According to ωB97M-V//ωB97X-D3(BJ), the gas-phase dissociation SiMe3(dmae) → SiMe2(dmae) + CH3 (dmae: 2-dimethylaminoethoxo) (remark: not checked against measurements) has a BDE(0 K) of 4.03 eV.
At the B3LYP-D4/C-PCM with 12 explicit outer waters level, [Cu(C3H2O4)(OH)]2- in aqueous media (linear, singlet, ligand bound by 1 carboxyl O; ligand, in any protonation state: malonate) shows an avg. d(Cu–O_carboxyl) of 1.903 angstrom, a d_avg(Cu–OH) of 1.873 angstrom, a no. of H-bonds donated to outer H₂O of 0.00 and a count of accepted hydrogen bonds from outer-sphere water of 8.
At the PBE0-D3(BJ)//ωB97X-D3(BJ) level, the gas-phase electron-impact dissociative ionization WSF4 + e⁻ → S⁺ + WF4 + 2e⁻ (remark: not checked against measurements) shows a thermochemical threshold Eth(0 K) of 15.41 eV.
At the r²SCAN+rVV10 level, interstitial H at the coincidence interface of tetragonal MoSi2(110) with two sheets of graphene (one solute atom in 0.71 nm², cells matched 4:13 at the surfaces, in-plane twist 13.9°, graphene strains 2.1% and 1.8%) (remark: the same calculation in r2SCAN missed its lab check; an idealized interface, with no sites tried inside the graphene) shows a Rice-Wang strengthening potency per solute atom for solute remaining on graphene after fracture (negative for an embrittler) of 1.35 eV and a change in the work of separation per area (solute on the graphene fracture surface) of 0.31 J/m².
At the scalar-relativistic ωB97M-V level, an isolated pair of neutral Mg and Sb atoms (lowest electronic state found, head-on collision, by centre-of-mass energy) (remark: not checked against measurements) shows a distance of closest approach at 1000 eV of 0.527 angstrom.
According to HSE06-D3(BJ)//r²SCAN+rVV10 with a CCSD(T) cluster correction, the reaction O-MoCl4* + AlHMe2 → O-MoHCl3* + AlMe2Cl (ligand swap with a co-reactant; following O-H* + MoCl5 → O-MoCl4* + HCl; the grafted Mo is bonded to one O of the surface) on hydroxylated (101) surface of α-cristobalite SiO2, 4.9 OH nm⁻², all single silanols (surface supercell of 1.63 nm²) (remark: not checked against measurements) has an energy of adsorption before reaction, with negative values for bound states of -1.83 eV, a reaction energy with both reactants and products at infinite separation of -0.98 eV, a reaction energy to the adsorbed product state, referenced to the separated reactants, before desorption of -2.17 eV and a desorption energy of the gas-phase product of 1.18 eV.
At the LAK on r²SCAN geometries level, an O atom (bonded to 2 In and 1 Ga at 1.84 to 2.16 Å) in a-InGaZnO4 at a low density of 4.75 g/cm³ (defect-free, melt-quenched sample 3) (remark: such values missed their lab check; a learned potential made the glass) shows a NQCC C_Q for ¹⁷O of 5.43 MHz.
At the r²SCAN level, polar orthorhombic (Pca21) HfO2 with Ni on 3.12% of the cation sites and compensating vacancies on 1.56% of the O sites (unstressed, disorder represented by a single Hf31NiO63 quasirandom cell) (remark: not checked against measurements) shows a polycrystalline bulk modulus in the Hill approximation of 213 GPa and a VRH shear modulus of 110 GPa.
According to GGA-PBEsol, polar orthorhombic (Pca21) Hf0.5Zr0.5O2 with Y on 6.25% of the cation sites, Gd on 6.25% of the cation sites and compensating vacancies on 3.12% of the O sites (stress-free, one quasi-random Hf14Zr14Y2Gd2O62 cell, single domain, axis 1 the long one and 3 along the polarization as counted from fluorite) (remark: not checked against measurements) has an elastic constant C11 of 317 GPa, an elastic constant C22 of 363 GPa, an elastic constant C33 of 366 GPa, an elastic constant C23 of 129 GPa, an elastic constant C13 of 113 GPa and an elastic constant C12 of 141 GPa.
According to rev-vdW-DF2, the surface reaction WBr5* + Zn* ⟶ WBr4* + ZnBr* on the W(110) slab (remark: this method puts whole depositions too far uphill) has a ΔrE for separately adsorbed species of -0.60 eV.
At the r²SCAN + Boltzmann transport (3- and 4-phonon scattering) level, c-BN (remark: only informally compared with measurements) shows a lattice thermal conductivity at 300 K without isotope scattering of 1830 W/(m K).
According to ωB97X-D3(BJ), gaseous Al(acac)2⁺ (singlet, cation of: bis(acetylacetonato)aluminium) has a ZPE correction of 6.270 eV.